Si(001)/SiO2 system, Si dangling bond (backed by three Si, a centre of the Pb family) with added H near the interface, 1.0 angstroms inside the silicon from interface 1 by r²SCAN (remark: one site in one model; this method missed its lab check) -> Si–H separation at charge state 0 1.495 angstrom, silicon–hydrogen harmonic stretching wavenumber, charge state 0 2149 1/cm, anharmonic Si-H stretch wavenumber, charge state 0 2079 1/cm, harmonic Si-D stretch wavenumber at charge state 0 1546 1/cm, anharmonic ν(Si-D), q = 0 1510 1/cm
an N vacancy with added H near the interface of Si3N4 on the polar faces of GaN, 3.4 Å into the amorphous Si3N4 from interface 1, the Ga face, (0001), of GaN against Si3N4 by r²SCAN (remark: one site in one model; the defect moves or rebonds away from this site; this method missed its lab check) -> Si–H separation at charge state 0 1.463 angstrom, silicon–hydrogen harmonic stretching wavenumber, charge state 0 2308 1/cm, anharmonic Si-H stretch wavenumber, charge state 0 2239 1/cm, harmonic Si-D stretch wavenumber at charge state 0 1661 1/cm, anharmonic ν(Si-D), q = 0 1625 1/cm
Si dangling bond (backed by two Si and one O) with added H near the interface of Al-doped HfO2/SiO2 on Si(001), d = 0.5 Å into Si, interface 4: lower Si(001)/SiO2 by r²SCAN (remark: one site in one model; this method missed its lab check) -> Si–H separation at charge state 0 1.487 angstrom, silicon–hydrogen harmonic stretching wavenumber, charge state 0 2185 1/cm, anharmonic Si-H stretch wavenumber, charge state 0 2116 1/cm, harmonic Si-D stretch wavenumber at charge state 0 1572 1/cm, anharmonic ν(Si-D), q = 0 1536 1/cm